Simulation summary

[r2SCAN meta-GGA] H-doped InGaZnO4 (R3m, 6.25% of O sites substituted, 3.1×10²¹ cm⁻³), crystal with Ga and Zn in separate layers, periodic array of neutral dopants, site beside 1 Ga and 3 Zn, at the undoped r2SCAN lattice, no spin-orbit coupling (remark: the same calculation in HSE06 missed its lab check): theoretical band gap change of the undoped host at the same electron concentration in a jellium background = -0.003 eV, shift of the absorption edge to higher energy in the dopant-free host with the same number of extra electrons in jellium = 1.999 eV, electron optical effective mass (undoped host, same electron concentration, jellium background) = 0.656 m0, bare plasma energy of the jellium-doped host at the same electron density = 2.54 eV
[rev-vdW-DF2] CH2CH(ads) → CH2C(ads) + H(ads) on Al-terminated RuAl(100) (remark: not checked against measurements): ΔrE for separately adsorbed species = 0.71 eV
[HSE06 hybrid DFT] 4H-SiC, O in an interstitial position complexed with a missing Si atom, 4H polytype, charge +1, spin 1/2, on the hexagonal site of Si, about Cs symmetry, nucleus: O with 3 C at 1.65 to 1.66 Å, part of the defect, 2.6 Å from the atom with the most spin (remark: a lower, rearranged state exists): oxygen-17 hyperfine interaction tensor eigenvalue closest to zero = -75.4 MHz, oxygen-17 hyperfine interaction tensor eigenvalue with the middle absolute value = -75.4 MHz, ¹⁷O HFC principal value Aii (greatest in magnitude) = -86.7 MHz, core-polarisation term of the isotropic ¹⁷O HFCC = 1.50 MHz
[r2SCAN meta-GGA] amorphous InGaZnO4 of low density (5.24 g/cm³), O atom (bonded to 1 In, 1 Ga and 1 Zn at 1.86 to 2.21 Å), defect-free, quenched sample 5 (remark: such values missed their lab check; a learned potential made the glass): oxygen-17 quadrupolar coupling C_Q = 5.29 MHz, quadrupolar asymmetry = 0.62
[DLPNO-CCSD(T)/CBS//B3LYP-D4 plus ωB97M-V/SMD solvation] Hf–N bond scission by HF(aq) in the Hf(OH)3-NH2 cluster model of an oxidized Hf nitride surface, 3 further explicit waters, etchant at 1 mol/L, a path on which the metal first binds the new group (remark: this method missed its lab check; the change with temperature is unreliable; the metal has fewer neighbors than in many solids, so may react far more easily than its film; the metal may hold too few waters; ωB97M-V's barriers on metals are below measured ones): lg(k/s⁻¹) per bond from Eyring theory at 80 °C and c(etchant) = 1 mol/L = 4.0
[collision-limit rate theory on ωB97M-V//ωB97X-D3(BJ)] abstraction SiH2(CH3)2(g) + Br(g) → SiH(CH3)2(g) + HBr(g) (remark: no saddle was found, and the real rate may be far lower): log10 of an upper limit on the rate constant (cm³ molecule⁻¹ s⁻¹) at 100 °C in the high-pressure limit = -12.9, log10 of an upper limit on the rate constant (cm³ molecule⁻¹ s⁻¹) at 200 °C in the high-pressure limit = -11.7, log10 of an upper limit on the rate constant (cm³ molecule⁻¹ s⁻¹) at 300 °C in the high-pressure limit = -11.0, log10 of an upper limit on the rate constant (cm³ molecule⁻¹ s⁻¹) at 400 °C in the high-pressure limit = -10.4
[ωB97X-D3(BJ)] gaseous SiH3O⁺, singlet, rearranged, cation of: siloxy radical: shortest Si–H distance = 1.462 angstrom, R_Si–O = 1.568 angstrom
[PBE0-D3(BJ)//ωB97X-D3(BJ)] ReO3⁺ formation from gas-phase ReO3Br (e⁻ + ReO3Br → ReO3⁺ + Br + 2e⁻) (remark: not checked against measurements): thermodynamic threshold (T = 0 K) = 14.24 eV